tetragonal Ga2BAs3 (I-4m2, No. 119) by HSE06 => calculated minimum vertical band gap 1.373 eV